Formula & Symmetry & System & Method & Remark & Result \\
\hline
WZ InAs & - & selenium substitutional on indium, 1 in every 18 substituted & vdW-DF2 & doubtful: the moment doesn't fit the electron count, so bands are partly filled on this k-mesh & net spin moment of the cell 0.709 μB; largest spin moment on one atom 0.139 μB \\
Fr2AgGaF6 & Fm-3m & Cd substituting for Ga, 1 in 4 & r2SCAN+rVV10 & - & net spin moment of the cell 1 μB; largest spin moment on one atom 0.207 μB \\
Cs$_{3}$ClBr$_{2}$ & P$\bar{3}$m1 & neutral cesium monovacancy (next to 3 Br and 3 Cl), supercell of 24 atoms & PBEsol & - & net spin moment of the cell 0.993 μB; largest spin moment on one atom 0.162 μB \\
MnFeSi & P3m1 & neutral manganese monovacancy (8-fold site), supercell of 36 atoms & optPBE-vdW & not the ground state; doubtful: the moment doesn't fit the electron count, so bands are partly filled on this k-mesh & net spin moment of the cell 11.14 μB; largest spin moment on one atom 2.387 μB \\
TiMnO$_{4}$ & P2$_{1}$/c & nitrogen substitutional on oxygen (next to 1 Mn and 2 Ti), 1 in every 24 substituted & AM05 & - & net spin moment of the cell 1 μB; largest spin moment on one atom 2.549 μB \\
moganite (SiO$_{2}$) & C2/c & bromine substitutional on oxygen (site 1 of 3), 1 in every 24 substituted & HLE16 & - & net spin moment of the cell 1.001 μB; largest spin moment on one atom 0.396 μB \\
MgSiO$_{3}$ post-perovskite & Cmcm & bismuth substitutional on silicon, 8.33% Bi-doped & PBEsol & - & net spin moment of the cell 1 μB; largest spin moment on one atom 0.168 μB \\
Al$_{4}$ZrTiO$_{10}$ & Amm2 & neutral aluminum monovacancy (site 2 of 2), supercell of 48 atoms & optB88-vdW & - & net spin moment of the cell 3 μB; largest spin moment on one atom 0.671 μB \\
A-Gd$_{2}$O$_{3}$ & - & cerium substitutional on gadolinium, 1 in every 12 substituted & PBEsol & doubtful & net spin moment of the cell 77.66 μB; largest spin moment on one atom 6.756 μB \\
MgCdZn$_{2}$O$_{4}$ & Pmm2 & neutral magnesium monovacancy, supercell of 32 atoms & PBEsol & - & net spin moment of the cell 2 μB; largest spin moment on one atom 0.296 μB \\
Bi2O2Se & I4/mmm & Cr substituting for Bi, 1 in 10 & PBEsol+SOC & - & net spin moment of the cell 2.971 μB; largest spin moment on one atom 2.890 μB; largest orbital moment on one atom, in size 0.010 μB \\
Hg$_{2}$NiTeO$_{6}$ & R$\bar{3}$ & neutral oxygen monovacancy, supercell of 40 atoms & BEEF-vdW & not the ground state & net spin moment of the cell 8 μB; largest spin moment on one atom 1.587 μB \\
rhombohedral perovskite BiAlO$_{3}$ & - & niobium substitutional on bismuth, 1 in every 8 substituted & LDA & - & net spin moment of the cell 1.998 μB; largest spin moment on one atom 1.457 μB \\
Na$_{2}$PdH$_{4}$ & I4/mmm & neutral sodium monovacancy, supercell of 28 atoms & PBEsol & - & net spin moment of the cell 1 μB; largest spin moment on one atom 0.089 μB \\
spinel Ni$_{2}$GeO$_{4}$ & - & zinc substitutional on germanium, 1 in every 4 substituted & LDA+U & - & net spin moment of the cell 14 μB; largest spin moment on one atom 1.679 μB \\
CaLa$_{2}$CoO$_{6}$ & R$\bar{3}$ & neutral calcium-on-lanthanum antisite defect, supercell of 30 atoms & r2SCAN+rVV10 & - & net spin moment of the cell 4 μB \\